Calculated properties

the second transition state in the aqueous cleavage of the Nb-O bond of NbO(OH)2-ONbO(OH)2 (a cluster model of Nb2O5) by HCl, 3 further explicit waters, etchant at 1 mol/L, its parts already together, a path on which the metal first binds the new group; at this point: Nb-O breaks | ωB97M-V/SMD//B3LYP-D4 | Wiberg bond index of the Nb–O bond to the leaving group 0.04 | q_IAO(central Nb) 1.76 e | intrinsic atomic orbital (IAO) charge of the departing oxygen -0.64 e